Simulation summary

With HSE06 with spin–orbit coupling, we obtain for electrons in Ba1 Cu2 Si1 Te4 (No. 23) a thermoelectric power at 600 K and a carrier density of 1e+18 cm⁻³ of -432 μV K⁻¹, a thermoelectric power at 600 K and a carrier density of 1e+19 cm⁻³ of -242 μV K⁻¹ and a thermoelectric power at 600 K and a carrier density of 1e+20 cm⁻³ of -86 μV K⁻¹.

Calculations on IST (In3SbTe2) (No. 71) with PBEsol with spin–orbit coupling yield a λe-ph of 0.41, a percentage of the electron-phonon coupling constant λ from the three lowest branches of 17 %, a critical temperature for superconductivity of 0.22 K, a superconducting Tc from anisotropic theory of 0.22 K, a critical temperature Tc estimated with McMillan's equation of 0.25 K and a Tc (Allen-Dynes) of 0.25 K.

With r²SCAN with spin–orbit coupling, we obtain for electrons in double perovskite Ca2InNbO6 a thermoelectric power at 900 K and a carrier density of 1e+18 cm⁻³ of -728 μV K⁻¹, a thermoelectric power at 900 K and a carrier density of 1e+19 cm⁻³ of -530 μV K⁻¹, a thermoelectric power at 900 K and a carrier density of 1e+20 cm⁻³ of -334 μV K⁻¹ and a thermoelectric power at 900 K and a carrier density of 1e+21 cm⁻³ of -156 μV K⁻¹.

With HSE06 with spin–orbit coupling, we obtain for electrons in CsCl-type strontium oxide a thermoelectric power at 900 K and a carrier density of 1e+18 cm⁻³ of -647 μV K⁻¹, a thermoelectric power at 900 K and a carrier density of 1e+19 cm⁻³ of -449 μV K⁻¹, a thermoelectric power at 900 K and a carrier density of 1e+20 cm⁻³ of -255 μV K⁻¹ and a thermoelectric power at 900 K and a carrier density of 1e+21 cm⁻³ of -94 μV K⁻¹.

Calculations on molysite (ferric chloride) (No. 148) with HSE06 yield an electronic dielectric constant of 4.04, a refr. index of 2.01, a n_max − n_min of 0.277, a below-bandgap Fresnel reflectance of 0.113 and a clamped-ion polarisability of 11.1 Å³ per formula unit.

Calculations on holes in C4H14O6P2Sn (No. 14) with HSE06 with spin–orbit coupling (remark: The holes are so heavy that they may hop rather than move in bands, which the calculation assumes) yield a thermoelectric power at 300 K and a carrier density of 1e+18 cm⁻³ of 718 μV K⁻¹, a thermoelectric power at 300 K and a carrier density of 1e+19 cm⁻³ of 519 μV K⁻¹, a thermoelectric power at 300 K and a carrier density of 1e+20 cm⁻³ of 321 μV K⁻¹ and a thermoelectric power at 300 K and a carrier density of 1e+21 cm⁻³ of 121 μV K⁻¹.

With r²SCAN+rVV10, we obtain for Cd1 Rb1 Tb1 Te3 (No. 63) an average second-order on-site IFC of Rb atoms of 23 N/m, an average second-order on-site IFC of Tb atoms of 86 N/m, an average second-order on-site IFC of Cd atoms of 84 N/m and an average second-order on-site IFC of Te atoms of 82 N/m.

With r2SCAN, we obtain for the Si 2p core level of β-ZrSi (Cmcm) (reference: silicon, in space group 227) a binding energy relative to the Fermi level of 98.92 eV, a ΔBE of 0.13 eV, an initial-state component of the XPS chemical shift of 0.39 eV and a relaxation contribution to the binding energy shift of -0.25 eV.